Simulation summary

Formula	System	Theory	Remark	Result
elementary step SiI(CH₃)₃* + * → Si(CH₃)₃* + I* on Mo(110)	-	harmonic transition-state theory on r²SCAN+rVV10//rev-vdW-DF2	the same calculation in rev-vdW-DF2 missed its lab check on barriers	log10 of the rate constant of the forward reaction in s⁻¹ at 200 °C 10.9; log10 of the rate constant of the forward reaction in s⁻¹ at 300 °C 11.1; log10 of the rate constant of the forward reaction in s⁻¹ at 400 °C 11.3; log10 of the reverse rate constant in s⁻¹ at 300 °C, per site at unit coverages -5.6; log₁₀ of the surface reaction probability per collision from the gas phase at 300 °C 0.0
formation of Si(CH₃)(OC(CH₃)(CHC(CH₃)(O)))* and CH₃* from Si(CH₃)₂(OC(CH₃)(CHC(CH₃)(O)))* on the Ru(0001) slab	-	harmonic transition-state theory on r²SCAN+rVV10//rev-vdW-DF2	the same calculation in rev-vdW-DF2 missed its lab check on barriers	log10 of the rate constant of the forward reaction in s⁻¹ at 200 °C 10.0; log10 of the rate constant of the forward reaction in s⁻¹ at 300 °C 10.5; log10 of the rate constant of the forward reaction in s⁻¹ at 400 °C 10.9; log10 of the reverse rate constant in s⁻¹ at 300 °C, per site at unit coverages 5.5
reaction Ir(EtCp)(chd)* → Ir(EtCp)* + chd* on Ir(111)	chd: 1,3-cyclohexadiene	harmonic transition-state theory on optB88-vdW//rev-vdW-DF2	the same calculation in rev-vdW-DF2 missed its lab check on barriers; the path may rise further; only an estimate, as no saddle converged	log10 of the rate constant of the forward reaction in s⁻¹ at 200 °C 6.5; log10 of the rate constant of the forward reaction in s⁻¹ at 300 °C 7.7; log10 of the rate constant of the forward reaction in s⁻¹ at 400 °C 8.5; log10 of the reverse rate constant in s⁻¹ at 300 °C, per site at unit coverages -18.3; log₁₀ of the surface reaction probability per collision from the gas phase at 300 °C 0.0
reaction TiF* + H* → Ti* + HF* on Si-terminated C54-TiSi2(111)	-	harmonic transition-state theory on RPBE//rev-vdW-DF2	the saddle is only one stage's, and another may be higher; DFT didn't follow the whole path; the saddle is mainly another motion than the bond's breaking	log10 k_fwd (s⁻¹ per site, unit coverages) at 200 °C -8.3; log10 k_fwd (s⁻¹ per site, unit coverages) at 300 °C -4.2; log10 k_fwd (s⁻¹ per site, unit coverages) at 400 °C -1.3; log10 of the reverse rate constant in s⁻¹ at 300 °C, per site at unit coverages 13.1
dissociation of adsorbed CH₃N(CH)CH₂ into adsorbed CH₃NCH₂ and CH on the Al-terminated RuAl(100) surface	-	harmonic transition-state theory on RPBE//rev-vdW-DF2	-	log10 of the rate constant of the forward reaction in s⁻¹ at 200 °C 4.4; log10 of the rate constant of the forward reaction in s⁻¹ at 300 °C 6.1; log10 of the rate constant of the forward reaction in s⁻¹ at 400 °C 7.3; log10 of the reverse rate constant in s⁻¹ at 300 °C, per site at unit coverages 5.6
reaction Rh(CH₂CHCH₂)(CO)₂* + O* → Rh(CO)₂* + CH₂CH(CH₂)O* on the Rh(211) surface	-	harmonic transition-state theory on optB88-vdW//rev-vdW-DF2	the same calculation in rev-vdW-DF2 missed its lab check on barriers; a lower path, on which other bonds change too, may exist	log10 k_fwd (s⁻¹ per site, unit coverages) at 200 °C -12.0; log10 k_fwd (s⁻¹ per site, unit coverages) at 300 °C -7.7; log10 k_fwd (s⁻¹ per site, unit coverages) at 400 °C -4.7; log10 of the reverse rate constant in s⁻¹ at 300 °C, per site at unit coverages 2.4
surface step Al(CH₃)₂* + TiBr₄* → Al(CH₃)₂Br* + TiBr₃* on the aluminum-terminated (110) face of Al₃Ti	-	harmonic transition-state theory on rev-vdW-DF2	this method missed its lab check on barriers; the program warned about an electronic state; further bonds break past the saddle	log10 k_fwd (s⁻¹ per site, unit coverages) at 200 °C 8.6; log10 k_fwd (s⁻¹ per site, unit coverages) at 300 °C 9.2; log10 k_fwd (s⁻¹ per site, unit coverages) at 400 °C 9.6
surface reaction CH₃C(CH₂)CH₂(ads) → tmm(ads) + H(ads) on Cu(111)	tmm: trimethylenemethane	harmonic transition-state theory on r²SCAN+rVV10//rev-vdW-DF2	the same calculation in rev-vdW-DF2 missed its lab check on barriers	log10 of the rate constant of the forward reaction in s⁻¹ at 200 °C 3.6; log10 of the rate constant of the forward reaction in s⁻¹ at 300 °C 5.1; log10 of the rate constant of the forward reaction in s⁻¹ at 400 °C 6.2; log10 of the reverse rate constant in s⁻¹ at 300 °C, per site at unit coverages 6.7
decomposition of adsorbed SiHCl₃ to adsorbed SiHCl₂ and adsorbed Cl on silicon-terminated HfSi(210) (indexed with b < c < a)	-	harmonic transition-state theory on rev-vdW-DF2	this method missed its lab check on barriers; the barrier may be too low, as DFT didn't follow the whole path; it probably has a faster way to split	log10 of the rate constant of the forward reaction in s⁻¹ at 200 °C 11.4; log10 of the rate constant of the forward reaction in s⁻¹ at 300 °C 11.6; log10 of the rate constant of the forward reaction in s⁻¹ at 400 °C 11.7; log10 of the reverse rate constant in s⁻¹ at 300 °C, per site at unit coverages 3.3; log₁₀ of the surface reaction probability per collision from the gas phase at 300 °C 0.0
the reaction MoOBr3* → MoOBr2* + Br* on Si-terminated tetragonal MoSi2(112)	-	harmonic transition-state theory on optB88-vdW//rev-vdW-DF2	the same calculation in rev-vdW-DF2 missed its lab check on barriers	log10 of the rate constant of the forward reaction in s⁻¹ at 200 °C 9.3; log10 of the rate constant of the forward reaction in s⁻¹ at 300 °C 9.9; log10 of the rate constant of the forward reaction in s⁻¹ at 400 °C 10.2; log10 of the reverse rate constant in s⁻¹ at 300 °C, per site at unit coverages 5.0
the reaction TiI3* → TiI2* + I* on N/Ti-terminated TiN(100)	-	harmonic transition-state theory on rev-vdW-DF2	this method missed its lab check on barriers; the saddle has no imaginary mode on a rigid slab	log10 of the rate constant of the forward reaction in s⁻¹ at 200 °C 6.1; log10 of the rate constant of the forward reaction in s⁻¹ at 300 °C 7.3; log10 of the rate constant of the forward reaction in s⁻¹ at 400 °C 8.0; log10 of the reverse rate constant in s⁻¹ at 300 °C, per site at unit coverages 10.9